Compound	Case	Method	Remark	Hf 4f7/2 XPS binding energy referred to the vacuum level of the surface before adsorption and calibrated to a single measured peak [eV]
HfO₂ (amorphous, 6.7 surface OH per nm²)	surface Hf atom (bonded to 5 O, and to O of the adsorbate; 3.1 Å below the adsorbate-free surface's top heavy atom) beside reacted CO2 (turned into CHO3 (with OH from the slab, on Hf)), coverage 0.84 per nm²	PBEsol ΔSCF on r2SCAN+rVV10 geometries	its lab check passed, but had no case like this; one small patch, and a learned potential made the glass; its calibration, in a metal, may not carry over; other products may be lower; less sure for a transition metal in a compound	20.63